## BeCdSi$_{2}$P$_{4}$ (I$\bar{4}$2m, tetragonal)
r²SCAN+rVV10 results
average surface energy of the equilibrium crystal shape: 1.05 J/m^2
proportion of the equilibrium particle surface occupied by the dominant facet type: 55 %
flatness of the equilibrium crystal shape: 1
crystal elongation from the Wulff construction: 1
sphericity (Wulff construction): 0.95
5 nm particle formation energy: -0.138 eV/atom

## Sc$_{2}$MgN (P6$_{3}$/mmc, hexagonal)
PBEsol results
average surface energy of the equilibrium crystal shape: 1.24 J/m^2
proportion of the equilibrium particle surface occupied by the dominant facet type: 40 %
flatness of the equilibrium crystal shape: 1.08
crystal elongation from the Wulff construction: 1
sphericity (Wulff construction): 0.93
5 nm particle formation energy: -0.872 eV/atom

## TaPd (P4/nmm, tetragonal)
PBEsol results
average surface energy of the equilibrium crystal shape: 2.43 J/m^2
proportion of the equilibrium particle surface occupied by the dominant facet type: 29 %
flatness of the equilibrium crystal shape: 1.13
crystal elongation from the Wulff construction: 1
sphericity (Wulff construction): 0.95
5 nm particle formation energy: -0.070 eV/atom

## Ti$_{3}$VN (P2/m, monoclinic)
r²SCAN results
average surface energy of the equilibrium crystal shape: 2.10 J/m^2
proportion of the equilibrium particle surface occupied by the dominant facet type: 22 %
flatness of the equilibrium crystal shape: 1.02
crystal elongation from the Wulff construction: 1.01
sphericity (Wulff construction): 0.93
5 nm particle formation energy: -0.573 eV/atom

## BaMg$_{4}$Si$_{3}$ (P4/mmm, tetragonal)
PBEsol results
average surface energy of the equilibrium crystal shape: 0.83 J/m^2
proportion of the equilibrium particle surface occupied by the dominant facet type: 43 %
flatness of the equilibrium crystal shape: 1.125
crystal elongation from the Wulff construction: 1
sphericity (Wulff construction): 0.93
5 nm particle formation energy: -0.161 eV/atom

## NbMnPd$_{6}$ (P4/mmm, tetragonal)
r²SCAN results
average surface energy of the equilibrium crystal shape: 1.703 J/m^2
flatness of the equilibrium crystal shape: 1.19
crystal elongation from the Wulff construction: 1
sphericity (Wulff construction): 0.94
5 nm particle formation energy: -0.195 eV/atom

## UMg$_{2}$Rh$_{5}$ (I4/mmm, tetragonal), face: (0 0 1)
r²SCAN results
average surface energy of the equilibrium crystal shape: 1.82 J/m^2
proportion of the equilibrium particle surface occupied by the dominant facet type: 27 %
flatness of the equilibrium crystal shape: 1.04
crystal elongation from the Wulff construction: 1
sphericity (Wulff construction): 0.97
5 nm particle formation energy: -0.390 eV/atom

## CsCaCo$_{4}$P$_{4}$ (P4/mmm, tetragonal)
PBEsol results
average surface energy of the equilibrium crystal shape: 0.66 J/m^2
proportion of the equilibrium particle surface occupied by the dominant facet type: 59 %
flatness of the equilibrium crystal shape: 3.561
crystal elongation from the Wulff construction: 1
sphericity (Wulff construction): 0.73
5 nm particle formation energy: -0.657 eV/atom

## Cs$_{2}$Cd$_{3}$Te$_{4}$ (Ibam, orthorhombic)
PBEsol results
average surface energy of the equilibrium crystal shape: 0.22 J/m^2
flatness of the equilibrium crystal shape: 1.4
crystal elongation from the Wulff construction: 1.19
sphericity (Wulff construction): 0.90
5 nm particle formation energy: -0.621 eV/atom

## Bi$_{2}$Ir$_{2}$O$_{7}$ pyrochlore
PBEsol results
average surface energy of the equilibrium crystal shape: 1.123 J/m^2
flatness of the equilibrium crystal shape: 1
crystal elongation from the Wulff construction: 1
sphericity (Wulff construction): 0.95
5 nm particle formation energy: -0.975 eV/atom

## ordered HgTe₀.₂₅Se₀.₂₅S₀.₅ (#82)
r²SCAN+rVV10 results
average surface energy of the equilibrium crystal shape: 0.31 J/m^2
proportion of the equilibrium particle surface occupied by the dominant facet type: 37 %
flatness of the equilibrium crystal shape: 1.226
crystal elongation from the Wulff construction: 1
sphericity (Wulff construction): 0.94
5 nm particle formation energy: -0.118 eV/atom

## ScHf$_{2}$Sn (Cmcm, orthorhombic)
r²SCAN results
average surface energy of the equilibrium crystal shape: 1.49 J/m^2
flatness of the equilibrium crystal shape: 1.15
crystal elongation from the Wulff construction: 1.05
sphericity (Wulff construction): 0.93
5 nm particle formation energy: -0.044 eV/atom